Calculated properties

## HfTiGe2O8 in C2/m, monoclinic
PBEsol results
θ_D^el: 642.8 K

## TaW5Mo in Fmm2
PBEsol results
θ_D^el: 370.1 K

## Pu3Ga in P4mm, tetragonal
PBEsol results
θ_D^el: 171.3 K

## MnAg3 in Pm-3m, cubic
r2SCAN results
remark: not the ground state
θ_D^el: 246.0 K

## rock-salt PbTe in Fm-3m, cubic
PBEsol results
θ_D^el: 185.8 K
experiment: Debye temperature 125 K (cubic, single crystal)

## Zn2GaPN4 in I-4, tetragonal
PBEsol results
θ_D^el: 651.4 K

## SrNi3B in Imma, orthorhombic
PBEsol results
θ_D^el: 390.3 K

## VIr in P4/mmm, on the lattice of VCu
r2SCAN results
θ_D^el: 431.9 K

## RbCoSe2 in C2/c, monoclinic
SevenNet-0 (machine-learned potential) results
θ_D^el: 129.2 K

## InGa3Al3As7 in R3m, rhombohedral
PBEsol results
θ_D^el: 330.4 K

## MgMn2Al5 in I4/mmm, tetragonal
SevenNet-0 (machine-learned potential) results
θ_D^el: 351.2 K

## Hf5C4As in Immm
PBEsol results
θ_D^el: 486.1 K

## Al2STe2 in Imm2
r2SCAN results
θ_D^el: 229.2 K

## BaSrSbBr in R3m, rhombohedral
PBEsol results
θ_D^el: 164.1 K

## CrAs2 in Pa-3
PET-OMat-S (machine-learned potential) results
θ_D^el: 125.9 K

## Zr2RhCo in R-3m, rhombohedral
PET-OMat-S (machine-learned potential) results
θ_D^el: 207.3 K

## Mg2PbH6 in P-31m, trigonal
r2SCAN results
θ_D^el: 348.3 K

## Ge2C in C2221, orthorhombic
r2SCAN results
θ_D^el: 530.4 K

## Na2MgGeS4 in I-42m, tetragonal
PBEsol results
θ_D^el: 283.2 K

## ThNF in R-3m, rhombohedral
PBEsol results
θ_D^el: 352.4 K

## ZrNiSi3 in Cmmm, orthorhombic
PBEsol results
θ_D^el: 577.7 K

## In3GaP2Sb2 in Pm
MACE-MPA-0 (machine-learned potential) results
θ_D^el: 212.1 K

## LuScCu2O2Se2 in P4mm
PBEsol results
θ_D^el: 292.3 K

## post-perovskite MgGeO3 in Cmcm, orthorhombic
PBEsol results
θ_D^el: 595.1 K

## Zr2O in P-3m1, trigonal
r2SCAN results
θ_D^el: 492.5 K

## TiV6Mn2 in C2/m, monoclinic
PBEsol results
θ_D^el: 437.8 K

## VFeGa in I4mm, tetragonal
r2SCAN results
θ_D^el: 498.0 K

## BaCd2 in Imma, orthorhombic
HSE06 results
θ_D^el: 92.86 K

## RbKBrI in P4/mmm
LDA results
θ_D^el: 146.1 K

## ZrTi2Nb6 in C2/m, monoclinic
PBEsol results
θ_D^el: 234.7 K

## La2AsTe in Cmme, orthorhombic
PBEsol results
θ_D^el: 244.6 K

## Al5P2As2Sb in C2, monoclinic, at the lattice parameters of Ga5P2As2Sb
PBEsol results
θ_D^el: 395.9 K